Task: estimate the G0W0@ωB97X-D3(BJ)//ωB97X-D3(BJ) result for gaseous TeCl(NHtBu) (name: (tert-butylamido)chlorotellurium) (remark: not checked against measurements).
Answer: binding energy of occupied level 20, counted from the highest, with levels of like energy grouped 27.9 eV

Q: What does G0W0@ωB97X-D3(BJ)//ωB97X-D3(BJ) give for gaseous Zn(Me-amd)2 (name: bis(N,N'-dimethylacetamidinato)zinc) (remark: not checked against measurements)?
A: The binding energy of occupied level 20, counted from the highest, with levels of like energy grouped is 20.9 eV, the binding energy of occupied level 21, counted from the highest, with levels of like energy grouped is 22.6 eV, the binding energy of occupied level 22, counted from the highest, with levels of like energy grouped is 23.4 eV, the binding energy of occupied level 23, counted from the highest, with levels of like energy grouped is 26.1 eV and the binding energy of occupied level 24, counted from the highest, with levels of like energy grouped is 28.6 eV.

Task: estimate the G0W0@ωB97X-D3(BJ)//ωB97X-D3(BJ) result for gaseous Ga(CH2Ph)Cl2 (name: (benzyl)dichlorogallium) (remark: not checked against measurements).
Answer: binding energy of occupied level 20, counted from the highest, with levels of like energy grouped 24.3 eV, binding energy of occupied level 21, counted from the highest, with levels of like energy grouped 24.5 eV, binding energy of occupied level 22, counted from the highest, with levels of like energy grouped 24.9 eV, binding energy of occupied level 23, counted from the highest, with levels of like energy grouped 26.8 eV, binding energy of occupied level 24, counted from the highest, with levels of like energy grouped 27.2 eV and binding energy of occupied level 25, counted from the highest, with levels of like energy grouped 27.3 eV